DFT results

## AgHgVO4 (space group C2/c)
r2SCAN results
mass per unit volume: 6.77 g/cc
energy above the convex hull of competing phases: 7 meV/atom
cohesive energy Ec: 4.20 eV/atom

## SnHg3Na4 (space group #166)
r2SCAN results
mass per unit volume: 7.13 g/cc
energy above the convex hull of competing phases: 18 meV/atom
cohesive energy Ec: 1.38 eV/atom
DOS at EF: 0.28 per eV per atom

## InPd2Y2 (space group #127)
PBE results
mass per unit volume: 7.50 g/cc
energy above the convex hull of competing phases: -11 meV/atom
cohesive energy Ec: 4.49 eV/atom
DOS at EF: 0.58 per eV per atom

## NiLu (space group #62)
r2SCAN results
mass per unit volume: 10.53 g/cc
energy above the convex hull of competing phases: -48 meV/atom
cohesive energy Ec: 4.94 eV/atom
DOS at EF: 0.58 per eV per atom

## Be3Fe (space group #194), non-spin-polarized
PBE results
mass per unit volume: 4.14 g/cc
cohesive energy Ec: 4.19 eV/atom
DOS at EF: 0.59 per eV per atom

## copper metasilicate (CuSiO3) (space group #51)
r2SCAN+rVV10 results
mass per unit volume: 4.14 g/cc
energy above the convex hull of competing phases: 56 meV/atom
cohesive energy Ec: 5.60 eV/atom

## VMnKO4 (space group #7)
r2SCAN+U results
mass per unit volume: 2.63 g/cc

## PbTl2F6 (space group #164)
r2SCAN+rVV10 results
mass per unit volume: 8.05 g/cc
cohesive energy Ec: 3.59 eV/atom

## CrBaSi2O6 (space group #139)
r2SCAN+U results
mass per unit volume: 3.99 g/cc
energy above the convex hull of competing phases: 7 meV/atom

## NaB2CN (space group Pmma)
r2SCAN results
mass per unit volume: 2.24 g/cc
cohesive energy Ec: 5.81 eV/atom

## NiBa2H5 (space group #107)
r2SCAN results
mass per unit volume: 4.58 g/cc
energy above the convex hull of competing phases: 1 meV/atom
cohesive energy Ec: 3.08 eV/atom

## HgTl2I4 (space group #55)
r2SCAN+rVV10 results
mass per unit volume: 6.62 g/cc
energy above the convex hull of competing phases: 46 meV/atom
cohesive energy Ec: 2.14 eV/atom

## Au2PdI2Cl2 (space group #2)
r2SCAN+rVV10 results
mass per unit volume: 7.13 g/cc
energy above the convex hull of competing phases: 42 meV/atom
cohesive energy Ec: 2.80 eV/atom

## Ti2Na2TeO8 (space group #96)
r2SCAN+rVV10 results
mass per unit volume: 3.80 g/cc
energy above the convex hull of competing phases: 50 meV/atom
cohesive energy Ec: 5.28 eV/atom

## PtEuSi2 (space group #63)
r2SCAN results
mass per unit volume: 8.75 g/cc
energy above the convex hull of competing phases: -2 meV/atom
cohesive energy Ec: 5.25 eV/atom
DOS at EF: 0.54 per eV per atom

## ZrPtBe2 (space group Fm-3m)
r2SCAN results
mass per unit volume: 9.71 g/cc
DOS at EF: 0.443 per eV per atom